DFT results

compound & symmetry & theory & result \\
\hline
Cs$_6$AgCl$_5$ & C2/m & r2SCAN+rVV10 & average net Bader charge per Cs atom 0.83 e; average net Bader charge per Ag atom -0.70 e; average net Bader charge per Cl atom -0.86 e \\
Mg$_3$TaIr$_4$ & P4/mmm & DFT (r2SCAN) & average net Bader charge per Mg atom 1.62 e; average net Bader charge per Ta atom 1.67 e; average net Bader charge per Ir atom -1.63 e \\
Li1 Pa1 S4 Sn1 & No. 74 & r2SCAN+rVV10 & average net Bader charge per Li atom 0.91 e; average net Bader charge per Pa atom 2.32 e; average net Bader charge per Sn atom 1.13 e; average net Bader charge per S atom -1.09 e \\
LaMg$_5$Ru$_2$ & P4$_2$/ncm & DFT (r2SCAN) & average net Bader charge per La atom 0.84 e; average net Bader charge per Mg atom 1.33 e; average net Bader charge per Ru atom -3.74 e \\
RhZn$_2$Al & I4/mmm & DFT (r2SCAN) & average net Bader charge per Rh atom -1.67 e; average net Bader charge per Zn atom -0.01 e; average net Bader charge per Al atom 1.69 e \\
Mg$_3$BN$_3$ & P4/mmm & DFT (r2SCAN) & average net Bader charge per Mg atom 1.71 e; average net Bader charge per B atom 2.14 e; average net Bader charge per N atom -2.42 e \\
Na$_2$BeS$_2$ & Ibam & DFT (r2SCAN) & average net Bader charge per Na atom 0.86 e; average net Bader charge per Be atom 1.67 e; average net Bader charge per S atom -1.69 e \\
CaLa$_{12}$Ni$_6$ & Im$\bar{3}$ & DFT (r2SCAN) & average net Bader charge per Ca atom 0.77 e; average net Bader charge per La atom 0.66 e; average net Bader charge per Ni atom -1.37 e \\
SrScO(BO$_3$) & Pnma & DFT (r2SCAN) & average net Bader charge per Sr atom 1.64 e; average net Bader charge per Sc atom 2.12 e; average net Bader charge per B atom 2.41 e; average net Bader charge per O atom -1.54 e \\
ScTi$_2$O$_5$ & Cc & r2SCAN+U & average net Bader charge per Sc atom 2.11 e; average net Bader charge per Ti atom 2.22 e; average net Bader charge per O atom -1.31 e \\
Ru3Al2Ge & Cmmm & DFT (r2SCAN) & average net Bader charge per Ru atom -1.50 e; average net Bader charge per Al atom 2.09 e; average net Bader charge per Ge atom 0.32 e \\
ZrSnS$_3$ & Pnma & r2SCAN+rVV10 & average net Bader charge per Zr atom 2.19 e; average net Bader charge per Sn atom 1.10 e; average net Bader charge per S atom -1.09 e \\
KMnPaO$_5$ & C2/c & r2SCAN+U & average net Bader charge per K atom 0.86 e; average net Bader charge per Mn atom 1.92 e; average net Bader charge per Pa atom 3.00 e; average net Bader charge per O atom -1.16 e \\
Au$_3$GaAl$_2$ & P2$_1$/m & DFT (r2SCAN) & average net Bader charge per Au atom -1.47 e; average net Bader charge per Ga atom 0.62 e; average net Bader charge per Al atom 1.90 e \\
SrCaMg30O32 & P4/mmm & DFT (r2SCAN) & average net Bader charge per Sr atom 1.46 e; average net Bader charge per Ca atom 1.47 e; average net Bader charge per Mg atom 1.74 e; average net Bader charge per O atom -1.73 e \\
HfInBi$_2$ & R$\bar{3}$m & r2SCAN+rVV10 & average net Bader charge per Hf atom 0.89 e; average net Bader charge per In atom 0.11 e; average net Bader charge per Bi atom -0.50 e \\
Bi1 Ce1 Pd6 & No. 123 & DFT (r2SCAN) & average net Bader charge per Ce atom 1.51 e; average net Bader charge per Pd atom -0.34 e; average net Bader charge per Bi atom 0.56 e \\
Y2Bi & Pnma & r2SCAN+rVV10 & average net Bader charge per Y atom 1.06 e; average net Bader charge per Bi atom -2.13 e \\
Tl$_2$AcScTe$_4$ & P2/m & r2SCAN+rVV10 & average net Bader charge per Tl atom 0.49 e; average net Bader charge per Sc atom 1.71 e; average net Bader charge per Ac atom 1.86 e; average net Bader charge per Te atom -1.14 e \\
C$_5$H$_8$N$_6$O & P$\bar{1}$ & r2SCAN+rVV10 & average net Bader charge per C atom 1.08 e; average net Bader charge per H atom 0.47 e; average net Bader charge per O atom -1.25 e; average net Bader charge per N atom -1.32 e \\
C$_8$H$_8$O$_2$ & P2$_1$/c & r2SCAN+rVV10 & average net Bader charge per C atom 0.17 e; average net Bader charge per H atom 0.14 e; average net Bader charge per O atom -1.23 e \\
NaYCdF$_6$ & P3 & DFT (r2SCAN) & average net Bader charge per Na atom 0.91 e; average net Bader charge per Y atom 2.40 e; average net Bader charge per Cd atom 1.54 e; average net Bader charge per F atom -0.81 e \\
YTaPd6 & P4/mmm & DFT (r2SCAN) & average net Bader charge per Y atom 1.73 e; average net Bader charge per Ta atom 1.59 e; average net Bader charge per Pd atom -0.55 e \\
C$_{30}$H$_{18}$N$_4$O$_6$ & P1 & r2SCAN+rVV10 & average net Bader charge per C atom 0.16 e; average net Bader charge per H atom 0.09 e; average net Bader charge per O atom -0.73 e; average net Bader charge per N atom -0.48 e \\